First-principles data

| formula | symmetry | case | functional | remark | result |
|---|---|---|---|---|---|
| layer of adsorbed CHC on Si-terminated HfSi(210) (lattice parameters b < c < a) | - | slab area 1.07 × 10⁻¹⁴ cm² per cell | rev-vdW-DF2 | not checked against measurements | average formation energy per adsorbate with respect to CH$_{4}$ and H$_{2}$ gases, 0.9 adsorbates/nm² 2.87 eV; average formation energy per adsorbate with respect to CH$_{4}$ and H$_{2}$ gases, 1.9 adsorbates/nm² 2.89 eV; average formation energy per adsorbate with respect to CH$_{4}$ and H$_{2}$ gases, 2.8 adsorbates/nm² 2.88 eV; average formation energy per adsorbate with respect to CH$_{4}$ and H$_{2}$ gases, 3.7 adsorbates/nm² 2.90 eV; average formation energy per adsorbate with respect to CH$_{4}$ and H$_{2}$ gases, 4.7 adsorbates/nm² 3.05 eV; average formation energy per adsorbate with respect to CH$_{4}$ and H$_{2}$ gases, 5.6 adsorbates/nm² 3.12 eV |
| amorphous 1:3:2 indium-gallium-zinc oxide | - | O atom (neighbours Ga at 1.85 Å (which has 4 O), In at 2.14 Å (4 O), Zn at 2.14 Å (4 O), Zn at 2.16 Å (5 O); 2.4 Å from the defect) at an O vacancy (charge +2; the missing O was bonded to 1 In, 1 Ga and 2 Zn; nearest metals In at 2.4 Å, Zn at 2.5 Å, Zn at 2.8 Å, Ga at 3.0 Å and Ga at 3.3 Å) | HSE06 on r2SCAN geometries | such values missed their lab check; a learned potential made the glass | NQCC C_Q for ¹⁷O 3.11 MHz; asymmetry parameter η of the electric field gradient tensor 0.41 |
| electron ionization of gaseous Ni(CO)$_{2}$(PH$_{3}$) with neutral loss of Ni(CO)$_{2}$ to leave PH$_{3}$⁺ and 2 free electrons | - | - | r2SCAN-D4//ωB97X-D3(BJ) | not checked against measurements | thermochemical onset at 0 K 11.00 eV |
| freestanding ZrO$_{2}$ membrane with (101) faces and 5 cation layers, derived from the tetragonal P42/nmc polymorph | - | Miller indices referred to a 3.6 × 3.6 × 5.2 Å cell, 3 NH$_{3}$ adsorbed per 45 Å² surface cell on each side | r2SCAN+rVV10 | not checked against measurements; it may have no barrier to the lower form; only metastable | diagonal component of the surface stress tensor along the 7.19 Å cell edge (tension positive) 0.08 N/m; in-plane surface stress normal to the 7.19 Å lattice vector (positive = tensile) -1.39 N/m; absolute in-plane shear surface stress parallel to the 7.19 Å cell edge 0.87 N/m |
| amorphous 2:1:1 indium-gallium-zinc oxide | - | O atom (neighbours Ga at 1.80 Å (which has 4 O), Zn at 1.96 Å (4 O), In at 2.12 Å (6 O); 3.21 Å from the defect) at interstitial H (charge -1; as H on metal; nearest metals Zn at 1.6 Å, In at 1.8 Å, In at 3.2 Å, In at 3.4 Å and Ga at 3.5 Å) | HSE06 on r2SCAN geometries | such values missed their lab check; a learned potential made the glass; usually not the lowest form at this charge; includes a lasting rearrangement of the glass | NQCC C_Q for ¹⁷O 4.85 MHz; asymmetry parameter η of the electric field gradient tensor 0.74 |
| the reaction Ru(CH3)Cp(CO)2* + O* → Ru(cyclo[CCHCHCHCH])(CH3)(CO)2* + OH* on Ru(0001) | - | - | optB88-vdW//rev-vdW-DF2 | the same calculation in rev-vdW-DF2 missed its lab check | transition-state energy relative to the separately adsorbed reactants 1.29 eV |
| initially unpassivated copper (110) surface with hydrogen adsorbed to an areal density of 1.4 atoms/nm² | - | removal of one surface atom as Cu(g), periodic surface cell, 0.72 nm² in area | RPBE//r2SCAN+rVV10 | not checked against measurements; an upper bound | minimum removal energy over the sites sampled, any ligands coming from the surface 3.27 eV |
| pair of neutral P and Sb atoms in vacuum | - | lowest-energy electronic state found | scalar-relativistic r2SCAN | - | E$_{HOMO}$ at R = 0.25 Å -6.02 eV; E$_{HOMO}$ at R = 0.3 Å -7.44 eV; E$_{HOMO}$ at R = 0.35 Å -3.09 eV; E$_{HOMO}$ at R = 0.45 Å -2.03 eV; E$_{HOMO}$ at R = 0.5 Å -1.72 eV; E$_{HOMO}$ at R = 0.6 Å -3.23 eV |
| amorphous HfO$_{2}$ on single-layer WS$_{2}$ | - | Hf atom (bonded to 6 O at 1.93 to 2.26 Å; 6.6 Å into the amorphous HfO2 from the interface) in a stack | HSE06 on HSE06+D3(BJ) geometries | one small model of the interface | IAO-derived net atomic charge q(Hf) in the ground state 1.54 e |
| P at the coincidence interface between Ru(0001) and β-Si$_{3}$N$_{4}$(0001) | - | one impurity atom per 1.58 nm², near-coincidence match of 25:3 surface cells, in-plane rotation 30°, misfit accommodated by straining Si$_{3}$N$_{4}$ 2.6% and 2.6% | DFT-PBEsol | the same calculation in r2SCAN missed its lab check; an idealized interface, with no sites tried inside the Si3N4 | Rice-Wang embrittlement energy per solute atom, signed negative for embrittlers and positive for cohesion enhancers, solute ending up on the Ru fracture surface -0.42 eV |
| reaction Mo(Cp)* → Mo* + (Cp)* on Si-terminated hexagonal MoSi2(10-11) | - | - | optB88-vdW//rev-vdW-DF2 | this method puts whole depositions too far uphill | ΔE$_{rxn}$ (species adsorbed separately) 2.08 eV |
| beta-Ga$_{2}$O$_{3}$ | C2/m, no. 12 | H interstitial paired with a C substitutional on O, charge 0, spin 1/2, on the O site with 3 Ga at a mean 1.91 Å, about Cs symmetry, nucleus: O with 3 Ga at 1.83 to 1.97 Å, 3.03 Å from the atom with the most spin, mean of 2 alike | DD-PBE0 on HSE06 geometries | this charge is never the stable one | ¹⁷O isotropic hyperfine coupling constant -20.3 MHz; ¹⁷O anisotropic hfi parameter (A∥ − a)/2 -7.26 MHz; oxygen-17 quadrupole coupling constant (QCC) 5.50 MHz; atomic spin population (Voronoi partitioning) 0.044 electrons |
| H interstitial in amorphous In-Ga-O (In:Ga = 1:5) | - | 180-atom supercell, sample 5 | HISS + transition-state theory with r2SCAN prefactors | a learned potential made the glass; the activation energy is too high, to judge by measurements | log10 of the defect diffusion coefficient in cm²/s at 100 °C, with the Fermi level at the CBM and trapping at charge -1 -20.1; log10 of the defect diffusion coefficient in cm²/s at 200 °C, with the Fermi level at the CBM and trapping at charge -1 -16.0; log10 of the defect diffusion coefficient in cm²/s at 300 °C, with the Fermi level at the CBM and trapping at charge -1 -13.3; log10 of the defect diffusion coefficient in cm²/s at 400 °C, with the Fermi level at the CBM and trapping at charge -1 -11.5 |
| transition-state structure for vapor-phase formation of Si(CH$_{3}$)$_{3}$(OSiH$_{2}$OSiH$_{2}$OH) and CH$_{3}$OH from Si(CH$_{3}$)$_{3}$(OCH$_{3}$) and HOSiH$_{2}$OSiH$_{2}$OH | - | singlet path; path: proton relay through the neighboring OH; second reactant: a molecular model of a pair of neighbouring silanols; surface modeled: silica | ωB97X-D3(BJ) | - | Si···O separation in the nascent bond 2.29 Å; Mayer bond order of the developing silicon–oxygen bond 0.32; H-O distance (shorter forming bond) 1.04 Å; H-O Mayer bond order (shorter forming bond) 0.74; H-O distance (longer forming bond) 1.05 Å; H-O Mayer bond order (longer forming bond) 0.75 |
| V_O in a-In-Ga-Zn-O (In:Ga:Zn = 2:1:2) | - | Δμ = 0 relative to ½O$_{2}$, E$_{F}$ = CBM, sample 5 with 161 atoms | HISS | a learned potential made the glass; not checked against measurements | formation energy at the most stable site in charge state 0 2.72 eV |
| the gas-phase dissociative ionization e⁻ + B(OH)2 → B(OH)⁺ + OH + 2 e⁻ | - | - | B2GP-PLYP-D3(BJ)//ωB97X-D3(BJ) | not checked against measurements | thermochemical onset at 0 K 13.78 eV |